BH3 adsorbed on Rh(100) | detailed balance with unit sticking on rev-vdW-DF2 (remark: this method missed its lab check on binding energies) | lg(k_des/s⁻¹) at T = 200 °C -15.1 | lg(k_des/s⁻¹) at T = 300 °C -9.7 | lg(k_des/s⁻¹) at T = 400 °C -5.9
CH3CH(CH3)NH2 adsorbed on Al/Cu-terminated θ-CuAl2(101) | detailed balance with unit sticking on optB88-vdW//rev-vdW-DF2 (remark: the same calculation in rev-vdW-DF2 missed its lab check on binding energies) | lg(k_des/s⁻¹) at T = 200 °C 4.9 | lg(k_des/s⁻¹) at T = 300 °C 7.0 | lg(k_des/s⁻¹) at T = 400 °C 8.4
Al(CH2CHCH2)I2 on Al-terminated NiAl(100) | detailed balance with unit sticking on optB88-vdW//rev-vdW-DF2 (remark: the same calculation in rev-vdW-DF2 missed its lab check on binding energies) | lg(k_des/s⁻¹) at T = 200 °C -20.9 | lg(k_des/s⁻¹) at T = 300 °C -13.9 | lg(k_des/s⁻¹) at T = 400 °C -9.0
Al(CH3CH(CH2)CH3)2(iPr-amd) adsorbed on Al-terminated Ni2Al3(10-11), iPr-amd: N,N'-diisopropylacetamidinate | detailed balance with unit sticking on optB88-vdW//rev-vdW-DF2 (remark: the same calculation in rev-vdW-DF2 missed its lab check on binding energies; some starts fell apart, so it may be short-lived) | lg(k_des/s⁻¹) at T = 200 °C 2.7 | lg(k_des/s⁻¹) at T = 300 °C 6.1 | lg(k_des/s⁻¹) at T = 400 °C 8.4